| compound | space group | functional | result | experimental value |
|---|---|---|---|---|
| orthorhombic SrTeO$_{4}$ (strontium tellurate) | Pbcn | DFT (r2SCAN) | density 5.02 g/cm³; energy above competing phases -112 meV/atom; cohesive energy 4.53 eV/atom | - |
| KSc(CO3)2 | R-3 | DFT (r2SCAN) | density 2.65 g/cm³; energy above competing phases -97 meV/atom; cohesive energy 5.96 eV/atom | - |
| pyrite-type CdS$_{2}$ | - | DFT (r2SCAN) | density 4.59 g/cm³; energy above competing phases 51 meV/atom; cohesive energy 2.82 eV/atom | - |
| Sc3AlC4 | Immm | DFT (r2SCAN) | density 3.77 g/cm³; energy above competing phases 13 meV/atom; cohesive energy 6.33 eV/atom; states at Fermi level 0.22 per eV per atom | - |
| rhombohedral NbCe$_{6}$O$_{12}$ | R-3 | DFT (r2SCAN) | density 6.48 g/cm³; energy above competing phases -15 meV/atom; cohesive energy 7.03 eV/atom; states at Fermi level 0.92 per eV per atom | - |
| MgAl2SnN4 | I-42m | DFT (r2SCAN) | density 4.37 g/cm³; energy above competing phases 60 meV/atom; cohesive energy 4.92 eV/atom | - |
| tetragonal InSe (indium monoselenide) | I4/mmm | r2SCAN+rVV10 | density 6.52 g/cm³; energy above competing phases 41 meV/atom; cohesive energy 3.27 eV/atom | InSe (rhombohedral, R3m): density = 5.59 g/cm³ |
| rhombohedral Zr$_{3}$Er$_{5}$N$_{8}$ | R-3m | DFT (r2SCAN) | density 9.69 g/cm³; energy above competing phases 0 meV/atom; states at Fermi level 0.21 per eV per atom | - |
| monoclinic Cu$_{3}$PSe$_{3}$S | Cm | DFT (r2SCAN) | density 5.21 g/cm³; energy above competing phases 11 meV/atom; cohesive energy 3.44 eV/atom | - |
| 15R-zinc sulfide | R3m | DFT (r2SCAN) | density 4.13 g/cm³; energy above competing phases -597 meV/atom; cohesive energy 3.19 eV/atom | ZnS (phase not stated): cohesive energy = 615.51 kJ/mol (atomisation enthalpy at 298 K); ZnS (wurtzite 2H, P63mc): density = 4.09 g/cm³ (X-ray density) |
| orthorhombic VMgO$_{3}$ | Cmcm | DFT (r2SCAN) | density 2.96 g/cm³; energy above competing phases -4 meV/atom; cohesive energy 5.79 eV/atom | - |
| tetragonal EuLi$_{2}$SiSe$_{4}$ | I-42m | DFT (r2SCAN) | density 4.55 g/cm³; energy above competing phases 4 meV/atom; cohesive energy 3.88 eV/atom | - |
| La3ZrPd12 | P4/mmm | DFT (r2SCAN) | density 10.36 g/cm³; energy above competing phases 5 meV/atom; cohesive energy 4.99 eV/atom; states at Fermi level 0.21 per eV per atom | - |
| Sb3Te2S | P-3m1 | vdW-DF-cx | density 6.17 g/cm³; energy above competing phases 3 meV/atom; states at Fermi level 0.01 per eV per atom | - |
| gamma-TiAl | P4/mmm | DFT (r2SCAN) | density 3.85 g/cm³; energy above competing phases -22 meV/atom; states at Fermi level 0.76 per eV per atom | TiAl (γ, P4/mmm): density = 3.7 g/cm³ |
| B20 rhodium silicide | - | DFT (PBEsol) | density 8.53 g/cm³; energy above competing phases 7 meV/atom; states at Fermi level 0.13 per eV per atom | density = 8.3 g/cm³ (B20) |
| orthorhombic Nb$_{2}$SrO$_{4}$ | Pbcm | DFT (r2SCAN) | density 5.97 g/cm³; energy above competing phases -28 meV/atom; cohesive energy 6.61 eV/atom | - |
| tetragonal NiMg$_{4}$ | I4/m | r2SCAN+rVV10 | density 2.81 g/cm³; energy above competing phases 22 meV/atom; cohesive energy 2.47 eV/atom; states at Fermi level 0.33 per eV per atom | - |
| cubic Ru$_{3}$HfB | Pm-3m | DFT (r2SCAN) | density 11.95 g/cm³; energy above competing phases 19 meV/atom; cohesive energy 6.81 eV/atom; states at Fermi level 0.40 per eV per atom | - |
| Gd2Sn2O7 | Fd-3m | DFT (r2SCAN) | density 7.67 g/cm³; energy above competing phases -91 meV/atom; cohesive energy 5.93 eV/atom | - |
| orthorhombic Hg$_{2}$TeO$_{5}$ | Pna2$_{1}$ | DFT (r2SCAN) | density 9.25 g/cm³; energy above competing phases 10 meV/atom; cohesive energy 2.92 eV/atom | - |
| rhombohedral PtTe | R-3m | r2SCAN+D4 | density 11.63 g/cm³; energy above competing phases -6 meV/atom; states at Fermi level 0.44 per eV per atom | - |
| GaAlSb2 | I-42d | r2SCAN+rVV10 | density 4.90 g/cm³; energy above competing phases 3 meV/atom; cohesive energy 3.31 eV/atom | - |
| Nb2Ge | Pnma | DFT (r2SCAN) | density 8.36 g/cm³; energy above competing phases -16 meV/atom; cohesive energy 6.09 eV/atom; states at Fermi level 0.37 per eV per atom | - |